Simulation summary

amorphous SiO2 with 4.1 OH/nm², reaction O-H* + GaCl3 → O-GaCl2* + HCl, 1.45 nm² supercell / r²SCAN+rVV10 (remark: this method missed its lab check on barriers; one patch of a glass that a learned potential made; the reference surface relaxed to a lower form; the slab has a lower form) / saddle-point energy relative to the isolated reactants: -0.58 eV
clean ruthenium (0001) surface, reaction AlMe3 → C3H8Al* + H* (by C-H scission; AlMe3 = trimethylaluminium) at a full inhibitor layer of bis(dimethylamino)dimethylsilane (bound by SiMe2(NMe2)2 → SiC6H17N2* + ½ H2; 1.9 per nm²), 1.57 nm² supercell / r²SCAN+rVV10 (remark: not checked against measurements; an unconfirmed saddle; other bonds change too; the inhibitors move aside, over an unknown barrier) / saddle-point energy relative to the isolated reactants: -0.97 eV / activation barrier from the adsorbed state: 0.16 eV / shift of the transition-state energy by the inhibitor, inhibited less uninhibited surface, each at its best site: 0.75 eV
hydroxylated monoclinic ZrO2(-111), with 4.5 bridging OH per nm², reaction O-H* + HfCp(NMe2)3 → O-Hf(C5H5)(NMe2)2* + HNMe2 (HfCp(NMe2)3 = (cyclopentadienyl)tris(dimethylamido)hafnium), 1.33 nm² cell / r²SCAN+rVV10 (remark: this method missed its lab check on barriers) / saddle-point energy relative to the isolated reactants: -1.25 eV
clean molybdenum (110) surface, reaction [C2H3O]* + Hf(NMe2)4 → NMe2* + [C2H3O]Hf(NMe2)3* (Hf(NMe2)4 = tetrakis(dimethylamido)hafnium) at a full inhibitor layer of acetic acid (bound by AcOH → C2H3O* + O* + ½ H2; 3.9 per nm²), 1.54 nm² supercell / optB88-vdW//r²SCAN+rVV10 (remark: not checked against measurements) / saddle-point energy relative to the isolated reactants: -0.06 eV / activation barrier from the adsorbed state: 1.02 eV / reaction energy with the products still adsorbed, referenced to the separated reactants: -0.67 eV
amorphous Si3N4 with 4.3 NH2 and 4.3 NH per nm², reaction N-H* + Ru(tmm)(CO)3 → N-Ru(CO)3(tmm·H)* (Ru(tmm)(CO)3 = tricarbonyl(trimethylenemethane)ruthenium) at a full inhibitor layer of trichloro(propyl)silane (bound by Si(nPr)Cl3 + H* → SiC3H7Cl2* + HCl; 2.6 per nm²), less one molecule per cell,, 1.16 nm² cell / HSE06-D3(BJ)//r²SCAN+rVV10 (remark: not checked against measurements; from a constrained structure, not a true saddle; its edge-sharing tetrahedra may be unusually reactive; one patch of a glass that a learned potential made; the slab has a lower form; the true top may be higher) / saddle-point energy relative to the isolated reactants: 1.10 eV / activation barrier from the adsorbed state: 1.64 eV / shift of the transition-state energy by the inhibitor, inhibited less uninhibited surface, each at its best site: 0.75 eV
BPSG with an atomic ratio B:P:Si = 3:2:14 (modeled as Si28B6P4O75), reaction P=O + HF → P(F)-OH of one molecule with one P=O bond, at one 1.46 Å bond picked for a low transition state and for a low product, with the attacked P bonded to 4 O, and the double bond's O to 1 P / rev-vdW-DF2 on r²SCAN+rVV10 geometries (remark: barely checked against measurements; the glass is a bond-switching model; other bonds change too; probably about 0.2 eV too low, to judge by coupled cluster on molecules; the highest of 2 saddles) / ΔE‡ (relative to the separated gas molecule and glass): 0.14 eV / activation energy relative to the molecule's lowest-energy state next to the bond: 0.47 eV
Si0.5Ge0.5(100) 2×1 with a single Cl bonded to each dimer atom, etch step (*Ge)GeCl3 + Cl(g) → *Ge• + GeCl4(g) (Cl• breaking the last Ge-Ge back bond; once the site has reacted with 2 Cl2), Ge site starting with three Ge–Cl bonds (2.17, 2.17, 2.18 Å) and one Ge–Ge bond (2.57 Å), 1.22 nm² periodic cell / HSE06-D3(BJ)//r²SCAN+rVV10 with a CCSD(T) cluster correction (remark: this method missed its lab check on barriers; a lower path may exist; includes the strain of a crowded layer; one random arrangement of the alloy; semilocal DFT tends to lower or remove radicals' barriers; without the halogen atom's spin-orbit coupling) / ΔETS (relative to the separated reactants): 0.50 eV
amorphous Al2O3 with 7.2 OH per nm², reaction Mo(CO)6 → Mo(CO)5* + CO at a full inhibitor layer of isopropanol (bound by iPrOH + OH* → C3H7O* + H2O; 3.6 per nm²), 1.11 nm² cell / rev-vdW-DF2//r²SCAN+rVV10 (remark: not checked against measurements; a surface atom is drawn up, over an unknown barrier; from a constrained structure, not a true saddle; one patch of a glass that a learned potential made; the slab has a lower form) / saddle-point energy relative to the isolated reactants: 4.06 eV / activation barrier from the adsorbed state: 4.38 eV